## ZrCl$_{4}$ adsorbed on an α-cristobalite SiO$_{2}$(101) slab carrying 4.9 F per nm², associative (non-dissociative) adsorption at 0.61 nm⁻²
HSE06-D3//r2SCAN+rVV10 results
remark: not checked against measurements
adsorption energy, negative when adsorption is favourable: -0.53 eV

## the gas-phase dissociation InCl2(NMe2) → InCl2 + NMe2
ωB97M-V//ωB97X-D3(BJ) results
remark: not checked against measurements
BDE(0 K): 2.37 eV

## gas-phase reaction AlMe2(acac) → AlMe(acac) + Me, acac: acetylacetonato
a collision-limit estimate on ωB97M-V//PBE0-D3(BJ) results
remark: not checked against measurements
log10 of an upper bound on the high-pressure rate constant in s⁻¹ at 200 °C: -23.6
log10 of an upper bound on the high-pressure rate constant in s⁻¹ at 300 °C: -16.3
log10 of an upper bound on the high-pressure rate constant in s⁻¹ at 400 °C: -11.1

## bare TiN(100), SiH2I2 adsorbed on a full inhibitor layer of butanethiol (bound by BuSH → C4H9S* + ½ H2; 5.6 per nm²), 1.78 nm² cell, gas at 10 Pa
transition-state theory on rev-vdW-DF2//r2SCAN+rVV10 results
remark: not checked against measurements; the reference layer relaxed to a lower form; with estimated vibrations
common logarithm of the fraction of sites occupied by the intact molecule at equilibrium at 400 °C, disregarding reactions: -11.9

## amorphous Si$_{3}$N$_{4}$ surface with 4.3 NH$_{2}$ nm⁻² and 4.3 NH nm⁻², (cyclopentadienyl)tris(dimethylamido)zirconium adsorbed, 1.16 nm² periodic slab model
r2SCAN+rVV10 results
remark: not checked against measurements; one patch of a glass that a learned potential made; the slab has a lower form
non-dissociative adsorption energy (negative if bound): -1.10 eV

## an adlayer of acac on Si-terminated NiSi2(111), 1.15 nm² cell, acac: acetylacetonate
r2SCAN+rVV10//rev-vdW-DF2 results
remark: not checked against measurements; the surface itself rearranges; a forced packing, past saturation
average formation energy per adsorbate at a coverage of 6.1 nm⁻², relative to gas-phase CH$_{4}$, H$_{2}$O and H$_{2}$: 5.92 eV

## a-InGaZnO (In:Ga:Zn = 2:2:1), O atom (neighbours Ga at 1.84 Å (which has 4 O), Ga at 1.86 Å (4 O), In at 2.27 Å (5 O)), undefected host, quenched structure no. 6
HSE06 ΔSCF on r2SCAN geometries results
remark: not checked against measurements; a learned potential made the glass
E$_{B}$(O 1s) − ⟨E$_{B}$(O 1s, defect-free film)⟩: 0.22 eV

## gas-phase protolysis MoO2Cl2 + (CH3)2NNH2 → MoO2(CH3N(CH3)NH)Cl + HCl
r2SCAN-D4//ωB97X-D3(BJ) results
remark: the same calculation in ωB97M-V missed its lab check on transition metals' reaction enthalpies
enthalpy of reaction at 298 K: 1.8 kJ/mol

## the gas-phase reaction Zn(NEt2)2 + H2S → Zn(NEt2)(SH) + HNEt2
PBE0-D3(BJ) results
remark: not checked against measurements
reaction enthalpy at 298 K: -76.8 kJ/mol
reaction entropy at 298 K and 1 bar: 37 J/(mol K)

## hydroxylated α-Al2O3(0001), with 15.3 bridging OH per nm², Zr atom (in C9H17N2Zr; bonded to 2 N and 5 C, and to 3 O of the surface) of the adsorbed product of the step O-H* + ZrCp(NMe2)3 → O-Zr(C5H5)(NMe2)2* + HNMe2, coverage 0.73 per nm²
HSE06 ΔSCF on r2SCAN+rVV10 geometries results
remark: not checked against measurements; the product may have lower forms; less sure for a transition metal in a compound
core-level Zr 3d5/2 binding-energy shift (relative to Zr bonded to 3 N and 5 C in gaseous ZrCp(NMe2)3): -0.31 eV

## gas-phase ion-pair formation e⁻ + GaHMe → GaMe⁺ + H⁻ + e⁻
r2SCAN-D4//ωB97X-D3(BJ) results
remark: not checked against measurements
reaction threshold energy from thermochemistry at 0 K: 8.80 eV

## tetragonal (P42/nmc) HfO2 with Sc on 6.25% of the cation sites and compensating vacancies on 1.56% of the O sites, clamped to the polar phase's (111) plane at +3% biaxial strain, in its own lowest orientation, one quasi-random Hf30Sc2O63 cell
DFT-r2SCAN results
remark: not checked against measurements; the tetragonal cell is distorted, and is tetragonal only on average
min(a$_{pc}$, b$_{pc}$, c$_{pc}$): 5.105 Å
intermediate pseudocubic lattice constant: 5.114 Å
largest of the three pseudocubic cell lengths: 5.243 Å

## Ru$_{2}$Al$_{3}$ (I4/mmm, No. 139), nitrogen trapped by the ruthenium vacancy, N coordinated by 5 Al
DFT-r2SCAN results
shortest nitrogen-aluminum distance: 1.84 Å
off-centre distance of nitrogen from the closest ideal ruthenium site (vacated): 1.28 Å

## H-transfer step from adsorbed BHF$_{2}$ to the W(110) surface, BHF$_{2}$* → BF$_{2}$* + H*
rev-vdW-DF2 results
remark: this method missed its lab check
forward barrier E$_{a}$,fwd, referenced to the adsorbed reactant: 0.21 eV
apparent activation energy relative to the gas-phase reactant: -1.01 eV

## the aqueous cleavage of the Si-F bond of Si(OH)3-F by water (helped by F⁻), 3 further explicit waters, etchant at 1 mol/L, associative path
DLPNO-CCSD(T)/CBS//B3LYP-D4 plus ωB97M-V/SMD solvation results
remark: this method missed its lab check
relative Gibbs energy of the pre-reactive complex (25 °C, separated reactants as zero): 5.9 kJ/mol
Gibbs free energy change at 25 °C from the separated reactants to transition state 1 (Si-O bond-forming step): 39.0 kJ/mol
Gibbs energy change from the separated reactants to the first intermediate (adduct) at 25 °C: 33.8 kJ/mol
ΔG(IM2) relative to isolated reactants (adduct, T = 25 °C): 35.2 kJ/mol
Gibbs free energy change from the isolated reactants to the third transition state (coupled Si-F cleavage and H transfer) at 25 °C: 66.7 kJ/mol
ΔG(separated reactants → product complex) at 25 °C: 34.3 kJ/mol

## the reaction RhCp(CO)2(g) + 15/2 H2(g) → Rh(s) + 2 CO(g) + 5 CH4(g)
CCSD(T) with measured sublimation enthalpies results
reaction enthalpy ΔH at T = 298 K: -4.60 eV

## loss of one H atom from adsorbed Si$_{3}$H$_{8}$ to the Co/Si-terminated CoSi$_{2}$(110) surface, leaving SiH$_{3}$SiHSiH$_{3}$* and H*
RPBE//rev-vdW-DF2 results
remark: a lower path, on which other bonds change too, may exist; it probably has a faster way to split; only an estimate, as no saddle converged; a reactant or product has no intact minimum
apparent activation energy relative to the gas-phase reactant: 0.14 eV

## gas-phase reaction RhCp(C2H4)(CO) → RhCp(C2H4) + CO
a collision-limit estimate on CCSD(T)//PBE0-D3(BJ) results
remark: not checked against measurements
log10 of an upper bound on the high-pressure rate constant in s⁻¹ at 200 °C: -4.7
log10 of an upper bound on the high-pressure rate constant in s⁻¹ at 300 °C: -0.7
log10 of an upper bound on the high-pressure rate constant in s⁻¹ at 400 °C: 2.0

## CH$_{3}$C(CH)O surface species on a RuAl(100) slab with aluminum termination
rev-vdW-DF2 results
nearest surface Al distance from adsorbate C: 1.96 Å
nearest surface Al distance from adsorbate O: 1.78 Å
intra-adsorbate C–H bond length: 1.10 Å
largest C-C bond length inside the adsorbate: 1.50 Å
intra-adsorbate C–O bond length: 1.35 Å

## the reaction Al(CH3)ClI* → AlClI* + CH3* on Al/Sc-terminated Al3Sc(111)
rev-vdW-DF2 results
remark: this method missed its lab check
forward barrier E$_{a}$,fwd, referenced to the adsorbed reactant: 1.01 eV
apparent activation energy relative to the gas-phase reactant: -1.07 eV

## rhombohedral YOF (R-3m), Sb on Y's site
r2SCAN with HSE06 band edges results
zero-phonon transition energy for electron capture by the q = +2 defect: 4.15 eV
relaxation energy for electron capture in charge state +2: 2.17 eV
average phonon energy for electron capture in charge state +2: 59 meV
lower bound on the HR factor for electron capture at charge +2: 37.0
configuration-coordinate crossing-point barrier for electron capture by the +2 charge state: 0.45 eV
emission bandwidth at room temperature for electron capture by a center of charge +2: 0.93 eV

## Ni(EtCp)2 adsorbed on bare Cu(111), coverage 0.67 per nm², reacted: split into NiC7H9 (on Cu) and C7H9 (on Cu), 5 Ni-C bonds opened
rev-vdW-DF2 results
remark: the same calculation in r2SCAN+rVV10 missed its lab check; other products may be lower
reactive adsorption energy from the gas (negative if exothermic): -2.30 eV

## H⁻ + Ru(PF$_{3}$)$_{3}$⁺ ion-pair channel of gas-phase RuH(PF$_{3}$)$_{3}$ under electron impact
r2SCAN-D4//ωB97X-D3(BJ) results
remark: not checked against measurements
reaction threshold energy from thermochemistry at 0 K: 9.52 eV

## Y$_{2}$CuGe$_{6}$ (Amm2, No. 38), DFT-r2SCAN optimised structure, b$_{0}$ < a$_{0}$ < c$_{0}$
DFT-r2SCAN results
ballistic-limit conductance per cross-sectional area, current crossing the (111) plane: 0.315 ×10¹⁵ S/m²